Simulation summary

BiMg2O6P (space group Pnma), for T = 600 K by r2SCAN => frequency at which the normalised accumulated lattice thermal conductivity reaches 50% 56 cm^-1, frequency at which the normalised accumulated lattice thermal conductivity reaches 90% 392 cm^-1
Ti3PtSr4O12 (space group P4/m), for T = 300 K by r2SCAN => frequency at which the normalised accumulated lattice thermal conductivity reaches 50% 154 cm^-1, frequency at which the normalised accumulated lattice thermal conductivity reaches 90% 346 cm^-1
ZnBr2 (space group I41/acd), for T = 300 K by r²SCAN+rVV10 => frequency at which the normalised accumulated lattice thermal conductivity reaches 50% 20 cm^-1, frequency at which the normalised accumulated lattice thermal conductivity reaches 90% 53 cm^-1
takedaite (Ca3B2O6), for T = 300 K by r2SCAN => frequency at which the normalised accumulated lattice thermal conductivity reaches 50% 137 cm^-1, frequency at which the normalised accumulated lattice thermal conductivity reaches 90% 372 cm^-1
NbCu3Se3S (space group R3m), for T = 600 K by r2SCAN => frequency at which the normalised accumulated lattice thermal conductivity reaches 50% 40 cm^-1, frequency at which the normalised accumulated lattice thermal conductivity reaches 90% 67 cm^-1
SnCrAsO6 (space group P42nm), for T = 600 K by r²SCAN+U => frequency at which the normalised accumulated lattice thermal conductivity reaches 50% 93 cm^-1, frequency at which the normalised accumulated lattice thermal conductivity reaches 90% 229 cm^-1
SrSiO3 (space group Pna21), at 300 K by r2SCAN => frequency at which the normalised accumulated lattice thermal conductivity reaches 50% 50 cm^-1, frequency at which the normalised accumulated lattice thermal conductivity reaches 90% 182 cm^-1
ScYTeO6 (space group P-31c), for T = 600 K by r2SCAN => frequency at which the normalised accumulated lattice thermal conductivity reaches 50% 73 cm^-1, frequency at which the normalised accumulated lattice thermal conductivity reaches 90% 183 cm^-1
vysotskite (PdS) (space group P42/m), for T = 300 K by r2SCAN => frequency at which the normalised accumulated lattice thermal conductivity reaches 50% 56 cm^-1, frequency at which the normalised accumulated lattice thermal conductivity reaches 90% 108 cm^-1
Ag2SrBaAs2 (space group P-3m1), for T = 300 K by r²SCAN+rVV10 => frequency at which the normalised accumulated lattice thermal conductivity reaches 50% 49 cm^-1, frequency at which the normalised accumulated lattice thermal conductivity reaches 90% 88 cm^-1
ZnCaPF (space group P4/nmm), for T = 300 K by r2SCAN => frequency at which the normalised accumulated lattice thermal conductivity reaches 50% 67 cm^-1, frequency at which the normalised accumulated lattice thermal conductivity reaches 90% 216 cm^-1
MnZnF6 (space group R-3), for T = 600 K by r²SCAN+U => frequency at which the normalised accumulated lattice thermal conductivity reaches 50% 61 cm^-1, frequency at which the normalised accumulated lattice thermal conductivity reaches 90% 188 cm^-1
InSe (space group C2/m), for T = 600 K by r²SCAN+rVV10 => frequency at which the normalised accumulated lattice thermal conductivity reaches 50% 32 cm^-1, frequency at which the normalised accumulated lattice thermal conductivity reaches 90% 81 cm^-1
Li3VO4 (space group Pmn21), at 600 K by r2SCAN => frequency at which the normalised accumulated lattice thermal conductivity reaches 50% 93 cm^-1, frequency at which the normalised accumulated lattice thermal conductivity reaches 90% 230 cm^-1
Al12CaO19 (space group P63mc), for T = 600 K by r2SCAN => frequency at which the normalised accumulated lattice thermal conductivity reaches 50% 254 cm^-1, frequency at which the normalised accumulated lattice thermal conductivity reaches 90% 562 cm^-1
MnP2O7 (space group P-1), for T = 300 K by r²SCAN+U => frequency at which the normalised accumulated lattice thermal conductivity reaches 50% 85 cm^-1, frequency at which the normalised accumulated lattice thermal conductivity reaches 90% 276 cm^-1